Computed values

NiAl (space group Pm$\bar{3}$m), free-standing [110] NW (diameter 0.86 nm), 20 atoms per unit cell, composition Al$_{10}$Ni$_{10}$ / RPBE on rescaled r²SCAN geometries (remark: not checked against measurements) / excess energy over the bulk crystal (0 K): 0.678 eV/atom / excess energy per nominal surface area (0 K): 1.92 J/m²
RhSi (space group P2$_1$3), free-standing [111] NW (diameter 1.04 nm), 54 atoms per unit cell, composition Rh$_{27}$Si$_{27}$ / PBEsol on rescaled r²SCAN geometries (remark: not checked against measurements; partly reconstructed from the ideal cut) / excess energy over the bulk crystal (0 K): 0.684 eV/atom / excess energy per nominal surface area (0 K): 2.24 J/m²
Ru (space group P6$_3$/mmc), suspended (0001)-oriented film, 0.64 nm in thickness,, thickness of 3 atomic planes / RPBE on rescaled r²SCAN geometries (remark: not checked against measurements) / excess energy over the bulk crystal (0 K): 0.624 eV/atom / excess energy per nominal surface area (0 K): 2.31 J/m²
Ta (space group Im$\bar{3}$m), free-standing [111] NW (diameter 1.73 nm), 37-atom repeat unit / PBEsol on rescaled r²SCAN geometries (remark: not checked against measurements) / excess energy over the bulk crystal (0 K): 0.703 eV/atom / excess energy per nominal surface area (0 K): 2.73 J/m²
Co (space group Fm$\bar{3}$m), suspended (111)-oriented film, 0.4 nm in thickness,, thickness of 2 atomic planes / RPBE on rescaled PBEsol geometries (remark: not checked against measurements) / excess energy over the bulk crystal (0 K): 0.612 eV/atom / excess energy per nominal surface area (0 K): 1.80 J/m²
WC (space group P$\bar{6}$m2), suspended (11$\bar{2}$0)-oriented film, 0.73 nm in thickness,, thickness of 5 atomic planes / RPBE on rescaled r²SCAN geometries (remark: not checked against measurements) / excess energy over the bulk crystal (0 K): 0.634 eV/atom / excess energy per nominal surface area (0 K): 3.50 J/m²
CuAl$_2$ (space group I4/mcm), suspended (110)-oriented film, 0.71 nm in thickness,, slab of 7 atomic layers cleaved to leave Al 0.77 Å above the underlying Cu plane on each face / RPBE on rescaled r²SCAN geometries (remark: not checked against measurements) / excess energy over the bulk crystal (0 K, surplus atoms referred to Cu metal): 0.201 eV/atom / excess energy per nominal surface area (0 K, surplus atoms referred to Cu metal): 0.76 J/m²
VSi2 (space group P6222), free-standing 0.65 nm diameter [2-1-10] nanowire, 12 atoms per repeat, as V4Si8 / RPBE on rescaled r²SCAN geometries (remark: not checked against measurements; partly reconstructed from the ideal cut) / excess energy over the bulk crystal (0 K): 0.912 eV/atom / excess energy per nominal surface area (0 K): 1.85 J/m²
RuSi (space group Pm$\bar{3}$m), free-standing [110] NW (diameter 0.55 nm), 8 atoms per unit cell, composition Ru$_4$Si$_4$ / PBEsol on rescaled r²SCAN geometries (remark: not checked against measurements) / excess energy over the bulk crystal (0 K): 1.643 eV/atom / excess energy per nominal surface area (0 K): 2.95 J/m²
Mo (space group Im-3m), free-standing 2.23 nm thick (110) film, 10 atomic layers / r2SCAN (remark: not checked against measurements) / excess energy over the bulk crystal (0 K): 0.267 eV/atom / excess energy per nominal surface area (0 K): 3.04 J/m²
Al$_3$Sc (space group Pm$\bar{3}$m), free-standing [111] NW (diameter 0.61 nm), 12 atoms per unit cell, composition Al$_9$Sc$_3$ / RPBE on rescaled r²SCAN geometries (remark: not checked against measurements) / excess energy over the bulk crystal (0 K): 1.083 eV/atom / excess energy per nominal surface area (0 K): 1.51 J/m²
Ag (space group Fm$\bar{3}$m), suspended (110)-oriented film, 0.73 nm in thickness,, thickness of 5 atomic planes / RPBE on rescaled r²SCAN geometries (remark: not checked against measurements) / excess energy over the bulk crystal (0 K): 0.205 eV/atom / excess energy per nominal surface area (0 K): 0.66 J/m²
Os (space group P63/mmc), free-standing 0.46 nm diameter [0001] nanowire, 5 atoms per repeat / PBEsol on rescaled r²SCAN geometries (remark: not checked against measurements; the relaxation wasn't fully converged) / excess energy over the bulk crystal (0 K): 3.210 eV/atom / excess energy per nominal surface area (0 K): 4.19 J/m²
TaP (space group I4$_1$md), suspended (112)-oriented film, 1.09 nm in thickness,, 10 atomic planes, top and bottom surfaces differ, upper one terminated by Ta / r2SCAN (remark: not checked against measurements; magnetic here, unlike the bulk, perhaps spuriously) / excess energy over the bulk crystal (0 K): 0.424 eV/atom / excess energy per nominal surface area (0 K): 2.34 J/m²
Al (space group Fm-3m), free-standing 0.23 nm thick (111) film, 1 atomic layer / RPBE on rescaled r²SCAN geometries (remark: not checked against measurements) / excess energy over the bulk crystal (0 K): 0.736 eV/atom / excess energy per nominal surface area (0 K): 0.83 J/m²
TaN (space group P-6m2), free-standing 1.88 nm thick (0001) film, 13 atomic layers, both faces Ta-terminated / RPBE on rescaled r²SCAN geometries (remark: not checked against measurements) / excess energy over the bulk crystal (0 K, surplus atoms referred to Ta metal): 0.216 eV/atom / excess energy per nominal surface area (0 K, surplus atoms referred to Ta metal): 2.96 J/m²
W (space group Im$\bar{3}$m), suspended (110)-oriented film, 0.45 nm in thickness,, thickness of 2 atomic planes / PBEsol on rescaled r²SCAN geometries (remark: not checked against measurements) / excess energy over the bulk crystal (0 K): 1.505 eV/atom / excess energy per nominal surface area (0 K): 3.42 J/m²
NbP (space group I4$_1$md), free-standing [110] NW (diameter 1.25 nm), 36 atoms per unit cell, composition Nb$_{18}$P$_{18}$ / RPBE on rescaled r²SCAN geometries (remark: not checked against measurements; partly reconstructed from the ideal cut) / excess energy over the bulk crystal (0 K): 0.590 eV/atom / excess energy per nominal surface area (0 K): 1.82 J/m²
Mo$_2$N (space group I4$_1$/amd), free-standing [110] NW (diameter 0.55 nm), 12 atoms per unit cell, composition Mo$_8$N$_4$ / r2SCAN (remark: not checked against measurements; partly reconstructed from the ideal cut; magnetic here, unlike the bulk, perhaps spuriously) / excess energy over the bulk crystal (0 K): 1.433 eV/atom / excess energy per nominal surface area (0 K): 2.65 J/m²
Rh (space group Fm$\bar{3}$m), suspended (100)-oriented film, 0.76 nm in thickness,, thickness of 4 atomic planes / RPBE on rescaled r²SCAN geometries (remark: not checked against measurements) / excess energy over the bulk crystal (0 K): 0.504 eV/atom / excess energy per nominal surface area (0 K): 2.18 J/m²
TiN (space group Fm$\bar{3}$m), suspended (110)-oriented film, 0.45 nm in thickness,, thickness of 3 atomic planes / r2SCAN (remark: not checked against measurements) / excess energy over the bulk crystal (0 K): 0.822 eV/atom / excess energy per nominal surface area (0 K): 3.11 J/m²
Cu (space group Fm-3m), free-standing 0.99 nm diameter [111] nanowire, 42 atoms per repeat / RPBE on rescaled r²SCAN geometries (remark: not checked against measurements) / excess energy over the bulk crystal (0 K): 0.420 eV/atom / excess energy per nominal surface area (0 K): 1.39 J/m²
NiSi$_2$ (space group Fm$\bar{3}$m), suspended (100)-oriented film, 0.72 nm in thickness,, 5-atomic-layer slab with two Si-terminated surfaces / r2SCAN (remark: not checked against measurements) / excess energy over the bulk crystal (0 K, surplus atoms referred to diamond Si): 0.385 eV/atom / excess energy per nominal surface area (0 K, surplus atoms referred to diamond Si): 1.70 J/m²
RhAl (space group Pm$\bar{3}$m), suspended (110)-oriented film, 0.63 nm in thickness,, thickness of 3 atomic planes / r2SCAN (remark: not checked against measurements) / excess energy over the bulk crystal (0 K): 0.537 eV/atom / excess energy per nominal surface area (0 K): 2.06 J/m²
CoAl (space group Pm$\bar{3}$m), suspended (110)-oriented film, 1 nm in thickness,, thickness of 5 atomic planes / PBEsol (remark: not checked against measurements) / excess energy over the bulk crystal (0 K): 0.342 eV/atom / excess energy per nominal surface area (0 K): 2.43 J/m²
Au (space group Fm-3m), free-standing 0.71 nm thick (111) film, 3 atomic layers / PBEsol on rescaled r²SCAN geometries (remark: not checked against measurements) / excess energy over the bulk crystal (0 K): 0.298 eV/atom / excess energy per nominal surface area (0 K): 0.99 J/m²
Nb (space group Im$\bar{3}$m), suspended (110)-oriented film, 0.7 nm in thickness,, thickness of 3 atomic planes / PBEsol on rescaled r²SCAN geometries (remark: not checked against measurements) / excess energy over the bulk crystal (0 K): 0.736 eV/atom / excess energy per nominal surface area (0 K): 2.32 J/m²
Ru$_2$Si (space group Pnma), suspended (010)-oriented film, 0.4 nm in thickness,, thickness of 2 atomic planes / RPBE on rescaled r²SCAN geometries (remark: not checked against measurements) / excess energy over the bulk crystal (0 K): 0.836 eV/atom / excess energy per nominal surface area (0 K): 2.02 J/m²
TaAs (space group I4$_1$md), suspended (112)-oriented film, 0.45 nm in thickness,, 4 atomic planes, top and bottom surfaces differ, upper one terminated by Ta / RPBE on rescaled r²SCAN geometries (remark: not checked against measurements) / excess energy over the bulk crystal (0 K): 0.560 eV/atom / excess energy per nominal surface area (0 K): 1.14 J/m²
PtAl (space group P2$_1$3), free-standing [110] NW (diameter 1.5 nm), 84 atoms per unit cell, composition Al$_{42}$Pt$_{42}$ / PBEsol on rescaled r²SCAN geometries (remark: not checked against measurements) / excess energy over the bulk crystal (0 K): 0.511 eV/atom / excess energy per nominal surface area (0 K): 2.12 J/m²
TiSi$_2$ (space group Fddd), suspended (001)-oriented film, 0.85 nm in thickness,, thickness of 4 atomic layers, lattice parameters ordered a < b < c / RPBE on rescaled r²SCAN geometries (remark: not checked against measurements) / excess energy over the bulk crystal (0 K): 0.369 eV/atom / excess energy per nominal surface area (0 K): 1.77 J/m²
ZrN (space group Fm$\bar{3}$m), free-standing [100] NW (diameter 0.63 nm), 12 atoms per unit cell, composition Zr$_6$N$_6$ / r2SCAN (remark: not checked against measurements) / excess energy over the bulk crystal (0 K): 0.952 eV/atom / excess energy per nominal surface area (0 K): 2.01 J/m²